Simulation summary

MACE-MPA-0 (machine-learned potential) run on InLaTl₂O₄ [P2/m, #10] finished: V/N = 18.0 Å^3/atom
DFT (r2SCAN) run on Ni₄Rh [I4/mmm, #139], (110)-oriented surface, 7.2 Å film finished: surface energy = 2.39 J m⁻²
r2SCAN+rVV10 run on AlBa₂ [C2/m, #12] finished: electronic DOS in a window of about ±0.2 eV centered on the Fermi energy = 1.222 states/eV per atom
vdW-DF-cx run on ZnPt₆La₂, slab model of the (0001) surface, about 12 Å thick (on the ordered crystal's own axes), with Ni for the outermost Pt finished: work function = 4.24 eV
DFT (PBEsol) run on ZnHgSSe [P222₁, #17] finished: V/N = 23.7 Å^3/atom
SevenNet-l3i5 (machine-learned potential) run on Sc₂AsPO₈ [Amm2, #38] finished: transverse acoustic velocity vT in polycrystalline form = 3.734 km s⁻¹, Debye temperature derived from elastic moduli = 527.5 K
SG4 run on AlPtY₂ [P4/mmm, #123], (110)-oriented surface, 5.0 Å film finished: work function = 3.37 eV
r2SCAN+rVV10 run on In₃NiMg₃Ge₂ [P6̄2m, #189], (101̄0)-oriented surface, 6.3 Å film finished: calculated VBM–CBM gap = 0.00 eV